Calculated properties

compound; symmetry; case; method; remark; result
the gas-phase dissociation HfCl(NH2)3⁻ → HfCl(NH2)2⁻ + NH2; -; -; ωB97M-V//ωB97X-D3(BJ); "not checked against measurements; the ion is at best metastable; a dipole-bound anion wouldn't show in this basis"; ΔE_diss(0 K) 3.73 eV
fragmentation of an isolated SiCl3(NH2) molecule into SiCl3⁻ and NH2 upon electron attachment; -; -; B2GP-PLYP-D3(BJ)//ωB97X-D3(BJ); not checked against measurements; thermodynamic threshold (T = 0 K) 1.77 eV
TiN(111) with a mixed O/OH termination (O:OH = 2:1) filling all sites of the next N layer; -; "Hf atom (in Cl3Hf; bonded to 3 Cl, and to 3 O of the surface) of the adsorbed product of the step O-H* + HfCl4 → O-HfCl3* + HCl, adsorbed at a surface density of 1.08 × 10¹⁴ per cm²"; RPBE ΔSCF on r2SCAN+rVV10 geometries; "its lab check passed, but had no case like this; an idealized termination; its calibration, in a metal, may not carry over; the product may have lower forms; less sure for a transition metal in a compound"; Fermi-referenced Hf 4f7/2 XPS binding energy calibrated to a single measured peak 16.55 eV
alpha-quartz GeO2; -; O vacancy next to the O vacancy, charge -1, spin 1/2, about C2 symmetry, nucleus: Ge with 3 O at 1.80 to 1.82 Å, 2.74 Å from the atom with the most spin, mean of 2 alike; HSE06; -; "C_Q(⁷³Ge) 50.5 MHz; η_Q 0.28; spin density integrated over the atom's Voronoi cell 0.200 electrons; spin-up minus spin-down s occupation in the atom's PAW sphere 0.117 electrons; site-projected net spin of p character (PAW sphere) 0.052 electrons; d-orbital spin population in the atom's PAW sphere -0.001 electrons"
nitrogen substituting for oxygen in amorphous indium zinc oxide with In:Zn = 5:1; -; E_F at CBM, vs. ½N2 and ½O2, original O-site coordination: 1 Zn (2.07 Å) + 3 In (2.16, 2.19, 2.33 Å); HISS; "a learned potential made the glass; not checked against measurements, and a related check on crystals missed; a single hole may be bound too weakly; one site in one model"; E^f (q = 0) 5.09 eV
gas-phase reaction Rh(acac)3 + HF → RhF(acac)2 + Hacac; -; acac: acetylacetonato; r2SCAN-D4//PBE0-D3(BJ); not checked against measurements; reaction enthalpy change, ΔH_rxn (298 K) 153.7 kJ/mol
cyclo[CCH2CH2CHCHCH2CH2CH]_ad + O_ad → cyclo[CCCH2CH2CHCHCH2CH2]_ad + OH_ad on the (0001) surface of Ru; -; -; harmonic transition-state theory on optB88-vdW//rev-vdW-DF2; the same calculation in rev-vdW-DF2 missed its lab check on barriers; "log10 k_fwd (s⁻¹ per site, unit coverages) at 200 °C 2.1; log10 k_fwd (s⁻¹ per site, unit coverages) at 300 °C 4.1; log10 k_fwd (s⁻¹ per site, unit coverages) at 400 °C 5.5; log10 of the reverse rate coefficient in s⁻¹ per surface site at 300 °C, for unit coverages of the reacting species 4.9"
amorphous InGaZnO_x (In/Ga/Zn molar ratio 1/3/2); -; "O atom (neighbours Ga at 1.88 Å (which has 4 O), Ga at 1.90 Å (4 O), Ga at 1.99 Å (5 O); 3.3 Å from the defect) at an O vacancy (charge +2; the missing O was bonded to 1 In, 1 Ga and 1 Zn; nearest metals Zn at 2.4 Å, In at 2.5 Å, Ga at 2.8 Å, Zn at 3.1 Å and Zn at 3.3 Å)"; HSE06 on r2SCAN geometries; "such values missed their lab check; a learned potential made the glass"; "NQCC C_Q for ¹⁷O 4.50 MHz; asymmetry parameter η of the electric field gradient tensor 0.27"
second transition state in the aqueous cleavage of the Ge-Ge bond of Ge(GeH3)2(OH)-GeH3 (a cluster model of germanium) by F⁻; -; "3 further explicit waters, etchant at 1 mol/L, direct path with no adduct; at this point: H transfer"; ωB97M-V/SMD//B3LYP-D4; -; "IAO charge on the central Ge atom 0.93 e; leaving-germanium IAO charge -0.07 e"
melt-quenched amorphous InGaZnO4 (quench rate 270 K/ps); -; "In atom (neighbours O at 2.09, 2.11, 2.13, 2.15 and 2.25 Å; nearest metal Ga at 2.97 Å; 2.03 Å from the defect) at an O vacancy (charge +1; the missing O was bonded to 2 In and 1 Ga; nearest metals Ga at 1.8 Å, In at 2.0 Å, In at 2.5 Å, Ga at 3.5 Å and In at 3.5 Å)"; LAK on r2SCAN geometries; "a learned potential made the glass; this form is never the stable one in HSE06"; "s-like net spin within the atom's PAW radius 0.011 electrons; spin-up minus spin-down p occupancy of the atom's PAW sphere 0.017 electrons; d-projected spin population within the atomic PAW sphere 0.007 electrons"
titanium cluster (n = 6) on a monolayer MoS2 support; -; lowest-energy non-flat-lying structure; r2SCAN+rVV10; -; "shortest Ti-Ti bond length in the cluster 2.51 Å; shortest bond length to surface S 2.27 Å; sum of the Bader charges of the cluster atoms 4.34 e; net spin magnetization of the cluster by Hirshfeld partitioning 4.0 Bohr magnetons; cluster–support adhesion energy, E_adh (gas-phase cluster fixed in the adsorbed geometry as reference, positive for binding) 10.25 eV"
wurtzite GaN; P63mc; Sn on Ga's site next to a vacancy of Ga, net spin 3 μB at charge +1 and 2 μB at charge 0; HISS; "the spin is unsure; from an extrapolated curve; such barriers missed their lab check, and real ones can be far lower"; "classical barrier to electron trapping by the defect in charge state +1, from configuration-coordinate curves 1.29 eV; ΔE_b for hole capture, q = 0 (classical, from potential energy curves along the configuration coordinate) 0.14 eV"